Calculated properties

compound; space group; system; experimental value; theory; remark; result
(11-20)-oriented ZnSnN2 surface; R3m, no. 160; 6.8-Å-thick slab; -; DFT (PBE); -; IP 5.2 eV
(110)-oriented Ti2CuAl surface; Pmmm, no. 47; 9.3-Å-thick slab; -; PET-OMAD-S (machine-learned potential); -; surface energy 1.8 J m⁻²
Cd9TeSe8; Cm, no. 8; intermediate pair configuration; -; DFT (r2SCAN); -; pair interaction energy (negative = attractive) -0.036 eV
TaWS4; P-6m2; Nb substituting for Ta, 1 in 4; -; PBE+D3(BJ); -; mean density of states in a window of roughly ±0.4 eV centred on E_F 0.337 states/eV per atom
La2HfTiO7; Imma, no. 74; -; -; PW91; doubtful; harmonic mean of the directional hole effective masses 0.740 mₑ
PtSSe; P21/m; P substituting for Se, 12.5% P; -; GFN1-xTB (tight binding); doubtful: it relaxed to a cell whose proportions differ from the given one's by over 8%; mean density of states in a window of roughly ±0.4 eV centred on E_F 0.207 states/eV per atom
(10-10)-oriented AlCu surface; R-3m, no. 166; 4.8-Å-thick slab; -; DFT (PBEsol); -; surface energy 1.2 J m⁻²
CeTe3; Cmcm, no. 63; 2D form, layer count 1; -; r²SCAN+rVV10; -; work function Φ 4.9 eV
Pt3PdSi4; Pm; Sb substituting for Si (site 3 of 4), 1 in 16; -; DFT (PBEsol); -; mean density of states in a window of roughly ±0.4 eV centred on E_F 0.275 states/eV per atom
(111)-oriented Al3Co surface; Pm-3m, no. 221; 8.6-Å-thick slab; -; MEAM (force field); -; surface energy 1.2 J m⁻²
B20 RuGe; P213; (001) surface, 7.2 Å film; -; DFT (PBEsol); -; work function Φ 4.7 eV
SnCuO2; Cm; sheet, 1 layer; -; DFT-LDA; -; DOS at the Fermi level 0.278 states/eV per atom
(10-10)-oriented Nb2N3 surface; P-3m1, no. 164; 5.2-Å-thick slab; -; DFT (PBEsol); doubtful; mean density of states in a window of roughly ±0.2 eV centred on E_F 0.166 states/eV per atom
(001)-oriented α-cristobalite SiO2 surface; P43212, no. 96; 5.3-Å-thick slab; bulk SiO2 (phase not stated): band gap = 9.0 eV (300 K); hybrid DFT (HSE06); -; theoretical band gap 5.0 eV
Li6PtPb2; P-62m, no. 189; germanium dopant on a lead site, 1/6 substitution; -; DFT (PBE); doubtful; mean density of states in a window of roughly ±0.4 eV centred on E_F 0.258 states/eV per atom
Al4B4P5N3; Imm2, no. 44; -; -; DFT (r2SCAN); doubtful: it includes the strain energy of another functional's geometry; heat of formation -0.3 eV atom⁻¹
rock-salt ZrN; Fm-3m; neutral Zr vacancy, 54-atom cell; -; DFT (PBE); -; mean density of states in a window of roughly ±0.4 eV centred on E_F 0.289 states/eV per atom
wurtzite GaN; P63mc; neutral N interstitial, 36-atom cell; -; DFT-LDA; -; "net spin magnetic moment per cell 1 μ_B; maximum spin magnetic moment on a single atom 0.451 μ_B"
CrB-type NbB; -; -; -; DFT (PBE); -; mean density of states in a window of roughly ±0.2 eV centred on E_F 0.243 states/eV per atom
Na8SnGeO6; P1, no. 1; -; -; SevenNet-0 (machine-learned potential); -; heat of formation -1.4 eV atom⁻¹
Ga4Al2P3N3; C222, no. 21; -; -; DFT (r2SCAN); -; cell volume per atom 15 A^3/atom
Sb6SSe4Te4; Cm, no. 8; -; -; PET-MAD-S 1.6+D3(BJ) (machine-learned potential); -; lowest q = 0 optical phonon frequency ν_opt (minus sign if imaginary) 42.46 cm-1
CsRbSnClI5; Imm2, no. 44; -; -; DFT (PBEsol); -; "ρ_calc 4.524 g cm⁻³; avg. NN distance r_NN 3.024 Å; cell parameter a 8.100 Å; b lattice parameter 8.140 Å; c-axis length 11.21 Å; average nearest-neighbor distance around Cs (CN = 12) 4.030 Å"
YAl3N4; Cmmm; -; -; SevenNet-l3i5 (machine-learned potential); -; heat of formation -1.1 eV atom⁻¹
Ga2AlSb3; P3m1, no. 156; neutral gallium-on-antimony antisite defect (site 1 of 6), calculated in a cell of 36 atoms; -; DFT (PBEsol); doubtful: the moment doesn't fit the electron count, so bands are partly filled on this k-mesh; "net spin magnetic moment per cell 0.588 μ_B; maximum spin magnetic moment on a single atom 0.035 μ_B"
NbMo2; P-3m1; -; -; SevenNet-0 (machine-learned potential); without LO-TO splitting; ω_max(Γ) 155 cm-1
(100)-oriented Li2VAlO4 surface; Pmmn, no. 59; 4.0-Å-thick slab; -; CHGNet 0.3.0 (machine-learned potential); -; surface energy 0.4 J m⁻²
Ti2N2O; Cmc21; -; -; DFT (PBE); -; θ_D^el 428.1 K
Hf2ZrS6; C2/m; -; -; HSE06@PBE; -; theoretical band gap 1.7 eV
Pb4CdSTe4; R3m, no. 160; -; -; DFT (r2SCAN); -; harmonic mean of the directional hole effective masses 0.252 mₑ
rhombohedral Bi2Se3; -; -; a = 4.14, c = 28.59 Å, density = 7500 kg/m³; r²SCAN+D3(BJ); -; "cell parameter a 4.143 Å; c-axis length 29.25 Å; ρ_calc 7.502 g cm⁻³; avg. NN distance r_NN 2.897 Å; average interlayer spacing 9.750 Å"
Si5C3; Pm, no. 6; bismuth dopant on a silicon site (site 4 of 5), 1/20 substitution; -; DFT-LDA; -; mean density of states in a window of roughly ±0.4 eV centred on E_F 0.174 states/eV per atom